DFT results

Within r2SCAN on HSE06 geometries, C_{N} in h-BN (P63/mmc) (at the measured lattice, charge 0, spin 1/2, about D3h symmetry, nucleus: C with 3 B at 1.51 Å, part of the defect and with the most spin) is found to have a net unpaired spin inside the atomic Voronoi polyhedron of 0.599 electrons. Within rev-vdW-DF2, the reaction CHNH* → CNH* + H* on Co/Si-terminated CoSi2(110) is found to have a C-H bond length in the transition state (breaking bond) of 1.67 Å, a modulus of the imaginary harmonic frequency of the transition structure on a rigid slab of 678 cm⁻¹, a total net Bader charge of the adsorbed species in the TS geometry of -1.28 e and a ZPE(TS) − ZPE(reactant state) of -0.17 eV. the reaction IrCp(CO)2* + O* → Ir(cyclo[CCHCHCHCH])(CO)2* + OH* on Ir(111) was studied in harmonic transition-state theory on r2SCAN+rVV10//rev-vdW-DF2 (remark: the same calculation in rev-vdW-DF2 missed its lab check on barriers), where its log₁₀(k_1/s⁻¹), forward step, per site with θ = 1 for each adsorbed reactant, T = 200 °C equals -0.3, its log₁₀(k_1/s⁻¹), forward step, per site with θ = 1 for each adsorbed reactant, T = 300 °C equals 2.2, its log₁₀(k_1/s⁻¹), forward step, per site with θ = 1 for each adsorbed reactant, T = 400 °C equals 3.9 and its log10 of the reverse rate constant in s⁻¹ at 300 °C, per site at unit coverages equals 0.2. structurally amorphous Ta48Si12N40 (melt-quenched) was studied in r2SCAN on PBEsol geometries (remark: a learned potential made the glass), where its density of states at the Fermi level equals 0.32 states/(eV atom). Within optB88-vdW//r2SCAN+rVV10, the reaction O-H* + RuCpEt(CO)2 → O-Ru(C5H5)(CO)2* + C2H6 (RuCpEt(CO)2 = dicarbonyl(cyclopentadienyl)(ethyl)ruthenium) on Cu2O(100) model of the Cu native oxide, with 5.6 bridging OH sites per nm² (1.43 nm² cell) (remark: not checked against measurements) is found to have a ΔE, separated reactants → adsorbed products of -0.82 eV, a ΔE_r for non-interacting reactants going to non-interacting products of -0.70 eV and a desorption energy E_des of the gas-phase product of 0.12 eV. Within r2SCAN-D4//ωB97X-D3(BJ), gaseous ZnEt(CF3) (name: ethyl(trifluoromethyl)zinc) (remark: this method's mean absolute error is over its lab check's limit) is found to have a vertical IP of 9.41 eV. Within RPBE, S replacing Ti at the coherent interface between C54-TiSi2(001) and O-terminated α-quartz SiO2(0001) (one solute atom per 0.59 nm², matched at 1:1 surface cells, rotated by 0.1°, SiO2 strained by -2.9% and -3.4%, with a the shortest axis and c the longest) (remark: not checked against measurements; an idealized interface, with no sites tried inside the SiO2; a lower, rearranged form isn't counted; the solute relaxes over 1 Å off that site) is found to have a solute segregation energy to the energetically preferred site from a substitutional site in bulk TiSi2 (negative if bound) of -2.46 eV. Within rev-vdW-DF2, the reaction COH* → OH* + C* on Ni/Si-terminated NiSi(010) (axes b < a < c) is found to have a C-O bond length in the transition state (breaking bond) of 1.79 Å, a modulus of the imaginary harmonic frequency of the transition structure on a rigid slab of 240 cm⁻¹, a total net Bader charge of the adsorbed species in the TS geometry of -1.66 e and a ZPE(TS) − ZPE(reactant state) of -0.06 eV. Within RPBE ΔSCF on r2SCAN+rVV10 geometries, an Al atom (in C4H10AlO; bonded to O and C, and to 2 Rh of the surface) of reacted AlMe2(OiPr) (split into C4H10AlO (on Rh) and CH3 (on Rh)) on clean Rh(111) surface (coverage 1.01 per nm²) (remark: its lab check passed, but had no case like this; its calibration, in a metal, may not carry over; other products may be lower) is found to have an Al 2p3/2 core-level binding energy relative to E_F (calibrated against one experimental peak) of 72.40 eV. tetragonal La2MgNi2 (P4/mbm) (r2SCAN structure) was studied in HSE06 + Boltzmann transport with a constant relaxation time (remark: the same calculation in r2SCAN missed its lab check on Hall coefficients for a constant mean free path), where its 295 K ordinary Hall coeff. (low field, B along a, − for electrons, + for holes) equals -0.286 ×10⁻¹⁰ m³/C, its ordinary Hall coefficient R_0 in the low-field limit (T = 295 K, H ∥ c, negative for electrons) equals -1.21 ×10⁻¹⁰ m³/C and its direction-averaged ordinary low-field Hall coefficient R_H at 295 K (negative for electrons) equals -0.593 ×10⁻¹⁰ m³/C. the reactant complex of the gas-phase ligand exchange Pt(acac)2 + BH3 → PtH(acac) + BH2OC(CH3)(CHC(CH3)(O)) (singlet; acac: acetylacetonate) was studied in PBE0-D3(BJ)//ωB97X-D3(BJ) (remark: not checked against measurements), where its H − H(separated reactants) at 298 K equals -67.5 kJ/mol. Within r2SCAN+rVV10, a neutral Sn atom on Si's site in H-terminated Si(001)-(2×1) slab with both in-plane lattice constants changed by −1.5% (2.29 nm² cell) (remark: its k-points omit Γ, so the gap may be too wide) is found to have a highest occupied level of the slab (with Sn in the third atomic layer (between the dimer rows), relative to vacuum) of -4.98 eV, a lowest unoccupied level of the slab (with Sn in the third atomic layer (between the dimer rows), relative to vacuum) of -3.69 eV, a highest occupied level of the slab (with Sn in the third atomic layer (under a dimer row), relative to vacuum) of -5.01 eV and a lowest unoccupied level of the slab (with Sn in the third atomic layer (under a dimer row), relative to vacuum) of -3.72 eV.